Computed values

an adatom of Cl on free-standing monolayer WSe2 (2H) under 2% biaxial compression | rev-vdW-DF2 | lowest-energy charge state for a mid-gap Fermi level -1 e